Calculated properties

PW6B95-D3(BJ)//ωB97X-D3(BJ) run on gas-phase reaction Al(CH3)3 + HOSiH2OSiH2OH → Al(OSiH2OSiH2OH)(CH3)2 + CH4, second reactant: a molecular model of a pair of neighbouring silanols; surface modeled: silica (remark: not checked against measurements; a proton relay through the neighboring OH wasn't searched, and can be far lower) finished: enthalpy of the singlet transition state relative to the separated reactants at 298 K = -32.9 kJ/mol
rev-vdW-DF2//r2SCAN+rVV10 run on amorphous SiO2 with 4.1 OH/nm², reaction O-H* + O-SiH2I* → (O)2SiH2* + HI (later ligand exchange; following O-H* + SiH2I2 → O-SiH2I* + HI; the grafted Si is bonded to one O of the surface), 1.45 nm² surface cell (remark: r2SCAN+rVV10 missed its lab check on barriers; one patch of a glass that a learned potential made) finished: forward activation energy = 0.69 eV, reverse activation barrier measured from the adsorbed final state = 0.80 eV
r2SCAN-D4//ωB97X-D3(BJ) run on gas-phase ion-pair formation e⁻ + AlCpMe2 → AlMe2⁺ + Cp⁻ + e⁻ (remark: not checked against measurements) finished: thermochemical threshold at 0 K = 7.80 eV
RPBE on r2SCAN+rVV10 geometries run on one Ni atom on suspended monolayer 1H-MoS2 where the two S atoms of one column are both exchanged for O (remark: the same calculation in r2SCAN+rVV10 missed its lab check) finished: transition-state energy for penetration relative to the free atom = 1.63 eV, transition-state energy for passing through the sheet, relative to an adatom on the pristine sheet = 4.28 eV
r2SCAN meta-GGA run on 1L α-In2Se3, in a form with sixfold metals and the middle anion centred (AbCaB), on its own relaxed lattice (remark: not checked against measurements) finished: energy difference ΔE with respect to the polar phase = 111.42 meV per 5-atom cell
rev-vdW-DF2 run on C5H5 adsorbed on Cu(111), surface cell area 0.9 nm² (remark: not checked against measurements) finished: mean energy of formation per adsorbate from CH4(g) and H2(g) at 1.1 per nm² = 5.21 eV, mean energy of formation per adsorbate from CH4(g) and H2(g) at 2.2 per nm² = 5.33 eV, mean energy of formation per adsorbate from CH4(g) and H2(g) at 3.3 per nm² = 5.44 eV, mean energy of formation per adsorbate from CH4(g) and H2(g) at 4.4 per nm² = 5.91 eV
r2SCAN meta-GGA run on amorphous InGaZnO4, Zn atom (bonded to 4 O at 1.93 to 2.01 Å), pristine, quenched model 5 (remark: such values missed their lab check; a learned potential made the glass) finished: C_Q(⁶⁷Zn) = -8.3 MHz, quadrupolar asymmetry parameter η_Q = 0.17
r2SCAN meta-GGA run on Cl substituting for Si at the coincidence interface of Si-terminated CoSi2(111) with Ti(0001), one solute atom per 0.86 nm², matched at 7:12 surface cells, rotated by 10.9°, Ti strained by -2.2% and -2.2% (remark: not checked against measurements; an idealized interface, with no sites tried inside the Ti; the partner has distorted; the fracture surfaces are metastable; the host has moments that may be an artifact; the interface was relaxed in a higher electronic state; the conductor would break within itself first) finished: bulk-to-free-surface segregation energy of a substitutional solute, bulk CoSi2 to CoSi2 fracture surface (negative ⇒ segregation favoured) = -3.62 eV
HSE06 hybrid DFT run on sapphire (Al2O3), complex of carbon substituting for aluminum and an oxygen self-interstitial, energetically preferred configuration in each charge state (remark: not checked against measurements) finished: relaxation volume in charge state -3 with the Fermi level at the valence band maximum = 23.1 Å3, relaxation volume in charge state -3 with the Fermi level at the conduction band minimum = -1.6 Å3, sensitivity of the defect formation energy to biaxial tensile strain in the (001) plane, charge state -3, electron chemical potential at the VBM = -766 meV/%, lowest slope of formation energy vs. tensile strain among defect orientations, uniaxial stress along [100], charge -3, Fermi level at the valence band maximum = -320 meV/%, max. dE_f/dε over orientations (uniaxial stress ∥ [100], tensile ε > 0, q = -3, E_F = E_VBM) = -194 meV/%
r2SCAN meta-GGA run on Cu3Au-type Cu3Pd, r2SCAN-relaxed structure finished: ⟨v_F⟩ = 8.49 ×10⁵ m/s
RPA+rSE@PBEsol//r2SCAN+rVV10 run on MeOH adsorbed on bare monoclinic ZrO2(-111), coverage 0.75 per nm², intact (remark: not checked against measurements) finished: adsorption energy (negative if bound) = -1.41 eV
r2SCAN with semicore states run on amorphous Ga2O3, O atom (bonded to 3 Ga at 1.88 to 1.99 Å), defect-free, quenched sample 1 (remark: such values missed their lab check; a learned potential made the glass) finished: oxygen-17 quadrupolar coupling C_Q = -3.25 MHz